Calculations on Tl substituting for Sn (Tl_Sn) (next to 1 Ge and 3 Sn) in Sn5Ge4Si3 (Cm, no. 8) (1 in every 15 substituted) with DFT-HSE06 yield a density of states N(E) averaged over approximately E_F ± 0.4 eV of 0.099 states/eV per atom.

With DFT (LDA), we obtain for Y2CoNi4Ge3 (P-4m2, no. 115) a density of states N(E) averaged over approximately E_F ± 0.4 eV of 0.857 states/eV per atom, an electron spin polarization in an energy window around E_F of -18.84 % and a maximum site-projected spin moment of 1.387 μB.

With DFT-HSE06, we obtain for a neutral P vacancy (V_P) (site 2 of 4) in Cu4GaP10 (R3m, no. 160) (supercell of 30 atoms) a density of states N(E) averaged over approximately E_F ± 0.4 eV of 0.196 states/eV per atom.

Calculations on the neutral Pt self-interstitial (Pt_i) in platinum dibismuthide (P-3m1, no. 164) (supercell of 27 atoms) with DFT-PBEsol yield a density of states N(E) averaged over approximately E_F ± 0.4 eV of 0.539 states/eV per atom.

With DFT-HSE06, we obtain for Mn6Co6WGe5 (Cm, no. 8) (near pair) a density of states N(E) averaged over approximately E_F ± 0.4 eV of 0.294 states/eV per atom, an electron spin polarization in an energy window around E_F of -15.56 %, a total spin moment per cell of 53.81 μB and a maximum site-projected spin moment of 3.794 μB.

With DFT-HSE06, we obtain for a neutral La vacancy (V_La) in LaPd2O4 (I4_1/a, no. 88) (supercell of 28 atoms) a density of states N(E) averaged over approximately E_F ± 0.4 eV of 0.410 states/eV per atom.

Calculations on TaPd2 (Immm, no. 71) with r2SCAN+SOC yield a density of states N(E) averaged over approximately E_F ± 0.4 eV of 0.556 states/eV per atom.

Calculations on Al substituting for Si (site 5 of 5) in Sn3Si5C6Ge2 (P1) (1 in 10) with DFT (LDA) yield a density of states N(E) averaged over approximately E_F ± 0.4 eV of 0.048 states/eV per atom.

Calculations on PdHF6 (C2/m, no. 12) with rVV10 yield a density of states N(E) averaged over approximately E_F ± 0.4 eV of 0.708 states/eV per atom.

Calculations on Nb3ReSe8 (Cm, no. 8) with HSE06+D3(BJ) yield a density of states N(E) averaged over approximately E_F ± 0.4 eV of 0.136 states/eV per atom, an electron spin polarization in an energy window around E_F of -63.10 % and a maximum site-projected spin moment of 0.665 μB.

With vdW-DF-cx, we obtain for Mg substituting for Ti (site 1 of 2) in TiAl3 (I4/mmm) (12.5% Mg) a density of states N(E) averaged over approximately E_F ± 0.4 eV of 0.391 states/eV per atom.

Calculations on Y6GeP2Se3 (P-1, no. 2) with SOGGA yield a density of states N(E) averaged over approximately E_F ± 0.4 eV of 0.290 states/eV per atom.

With DFT-HSE06, we obtain for Cu2AgSn3Sb3 (R3) a density of states N(E) averaged over approximately E_F ± 0.4 eV of 0.374 states/eV per atom.

With DFT-PBEsol, we obtain for Ti3Al3Si2C4 (P-3m1, no. 164) a density of states N(E) averaged over approximately E_F ± 0.4 eV of 0.277 states/eV per atom.

With LDA (VWN), we obtain for Ta5Nb4 (Fmmm, no. 69) a density of states N(E) averaged over approximately E_F ± 0.4 eV of 1.385 states/eV per atom.

With DFT (LDA), we obtain for MnFePd2Ni4 (P4/mmm, no. 123) (ε_biaxial = +0.5%, strain plane (001)) a density of states N(E) averaged over approximately E_F ± 0.4 eV of 0.911 states/eV per atom and a maximum site-projected spin moment of 3.249 μB.